{"formula": "the reactant complex of the gas-phase ligand exchange GaHF2 + AlH3 → GaH2F + AlH2F", "case": "singlet", "xc": "r²SCAN-D4//ωB97X-D3(BJ)", "remark": "not checked against measurements", "enthalpy at 298 K relative to the separated reactants [kJ/mol]": -95.5}